Simulation summary

monoclinic HfO2 in P21/c, N on O's site, on the O site with 3 Hf neighbours at a mean 2.08 Å, net spin 0 μB at charge +1 and 1 μB at charge 0 / DD-r2SCAN (remark: one charge is never the lowest (negative U); a lower electronic state was found; such values missed their lab check) / relaxation energy (charge +1, from the geometry of charge 0): 2.24 eV / relaxation energy (charge 0, from the geometry of charge +1): 4.33 eV
free-standing (110) slab of polar orthorhombic (Pca21) ZrO2 with 8 cation layers, polar axis [001], NH3-covered surfaces (1 NH3/37 Å² each) / r2SCAN+rVV10 (remark: not checked against measurements; sensitive to the arrangement of H; the k-mesh can miss a band edge) / ionisation energy (mean of both faces): 5.91 eV / electron affinity (mean of both faces): 1.69 eV / theoretical band gap (counting any surface states): 4.21 eV
GaInO4Zn in P2/m, Tc substituting for Ga, ordered cations, spin moment of 1 μB in the +3 charge state and 2 μB in the +2 charge state / HSE06 + one-dimensional multiphonon theory (remark: other routes probably dominate; such values missed their lab check badly, and real capture can be far faster) / direct multiphonon capture cross-section at 300 K (electron capture at charge +3): 1.5e-21 cm² / direct multiphonon capture cross-section at 150 K (electron capture at charge +3): 1.3e-22 cm² / direct multiphonon capture cross-section at 450 K (electron capture at charge +3): 1.9e-20 cm² / direct multiphonon capture coefficient at 300 K (electron capture at charge +3): 3.5e-14 cm³/s / activation energy of the capture cross-section near 300 K (electron capture at charge +3): 0.14 eV
process e⁻ + SiF(NH3) → SiF⁻ + NH3 (DEA, gas phase) / ωB97M-V//ωB97X-D3(BJ) (remark: not checked against measurements) / thermochemical threshold energy at 0 K: -0.01 eV
otherwise H-covered Si(001) with a (2×1) reconstruction, reaction SiHCl3(g) → SiHCl2* + Cl* (dissociative adsorption; SiHCl2 goes to the Ge atom and Cl to the Si atom) at the two atoms of one dimer (bare Si and bare Ge), 2.36 nm² surface cell / transition-state theory on HSE06-D3(BJ)//r2SCAN+rVV10 (remark: r2SCAN+rVV10 missed its lab check on barriers) / log10 of the rate of crossing the barrier in s⁻¹ (from the gas at 1 Torr, per free site, 400 °C): 2.9 / log10 of the rate of crossing the barrier in s⁻¹ (from the gas at 1 Torr, per free site, 600 °C): 2.5 / log10 of the rate of crossing the barrier in s⁻¹ (from the gas at 1 Torr, per free site, 800 °C): 2.3 / log10 of the rate of crossing the barrier in s⁻¹ (from the gas at 1 Torr, per free site, 1000 °C): 2.2 / log10 of the rate constant of crossing the barrier in s⁻¹ (from the adsorbed state, 400 °C): 10.1 / log10 of the rate constant of crossing the barrier in s⁻¹ (from the adsorbed state, 600 °C): 10.5
AsGa, Si-vacancy pair (Si_{Ga}–Va_{As}), spin-polarized, total moment 1 μB at charge state +1 and 0 μB at charge state 0 / r²SCAN (remark: one charge is never the lowest (negative U)) / mass-weighted displacement ΔQ between the charge states (+1/0): 2.74 amu^½ Å / largest displacement of an atom between the charge states (+1/0): 0.24 Å
gaseous ScI2, name: scandium diiodide / ωB97M-V//ωB97X-D3(BJ) (remark: spin-contaminated; not a one-electron transition, so may not be a spectrum's first strong band) / change in the anion's energy on relaxing from the neutral's geometry: -0.02 eV
aqueous one-electron redox couple [Mn(OH)2(H2O)4]⁺, H⁺/[Mn(OH)(H2O)5]⁺ / r2SCAN-D4/SMD//B3LYP-D4 with 12 explicit outer waters (remark: the method's mean absolute error on like measurements is 0.30 V) / standard reduction potential vs SHE: 0.54 V
Al(CH3)* + H* → Al* + CH4* on the Rh(111) surface / RPBE//rev-vdW-DF2 (remark: this method puts whole depositions too far uphill) / reaction energy (each species adsorbed separately): 0.64 eV
wurtzite GaN containing 33.3 at.% erbium relative to total cations, zero pressure, one Ga32Er16N48 SQS / LDA (remark: the same calculation in r2SCAN+rVV10 missed its lab check) / optical permittivity perpendicular to c: 6.39 / optical permittivity along c: 6.49
gas-phase dissociative ionization e⁻ + Li(dmae) → Li + dmae⁺ (rearranged) + 2 e⁻, dmae: 2-dimethylaminoethoxo / CCSD(T)//ωB97X-D3(BJ) (remark: not checked against measurements) / thermochemical threshold energy at 0 K: 9.15 eV
amorphous In-Zn oxide (In:Zn = 1:2), Zn atom (bonded to 4 O; 3.14 Å from the defect) at interstitial H (charge -1; as a hydroxyl; nearest metals Zn at 2.5 Å, Zn at 2.5 Å, Zn at 2.7 Å, In at 2.9 Å and Zn at 3.1 Å) / r²SCAN (remark: not checked against measurements; a learned potential made the glass; it may ionize in a larger cell; metals trap two of the electrons, and in HSE06 such forms are almost never as stable as charge +1; includes a lasting rearrangement of the glass; without the cell's charged background, about 0.2 eV higher per unit of positive charge; with the core hole its sign may differ) / initial-state Zn 1s binding-energy shift (relative to its element's mean in the defect-free film): 0.07 eV / initial-state Zn 1s binding-energy shift (relative to the same atom without the defect): -0.08 eV
non-crystalline In-Zn oxide of metal composition In:Zn = 1:1, In atom (bonded to 6 O; 2.80 Å from the defect) at interstitial H (charge -1; as H on metal; nearest metals In at 1.8 Å, Zn at 1.9 Å, In at 2.5 Å, In at 2.8 Å and Zn at 2.8 Å) / HSE06 on r2SCAN geometries (remark: such values missed their lab check, which had only other elements; a learned potential made the glass; usually not the lowest form at this charge) / quadrupole coupling C_Q of ¹¹⁵In: 167 MHz
coincidence interface of Si-terminated CoSi2(111) with bcc Ta(110), near-coincidence match 5:8, rotated through 24.7°, Ta layer strained in plane by 0.5% and -1.5% / r²SCAN (remark: an idealized interface) / shortest Co-Ta distance across the interface: 2.75 Å / shortest Si-Ta distance across the interface: 2.46 Å
Si2N2O-covered Si(001), Si atom (bonded to 4 Si at 2.30 to 2.53 Å; 1.3 Å into the Si from the interface) in a stack / r2SCAN ΔSCF on HSE06 geometries (remark: atoms' shifts narrowly missed their lab check; one small model of the interface; the frozen core made Si's shifts 12% too large in test molecules) / core-level Si 2p binding-energy shift (relative to the mean line inside the Si): -0.19 eV
amorphous SiO2 surface with OH at an areal density of 4.1 nm⁻², surface O atom (bonded to H and Si, and to Al of the adsorbate; donating an H bond to O; 0.1 Å below the adsorbate-free surface's top heavy atom) beside intact adsorbed AlMeCl2, surface concentration Γ = 0.69 nm⁻² / HSE06 ΔSCF on r2SCAN+rVV10 geometries (remark: its lab check passed, but had no case like this; one small patch, and a learned potential made the glass; the surface is metastable, as it has a lower form) / core-level O 1s binding energy (from the vacuum level of the adsorbate-free surface, calibrated to one measured line): 539.25 eV / core-level O 1s binding-energy shift (relative to the substrate's own line): 1.08 eV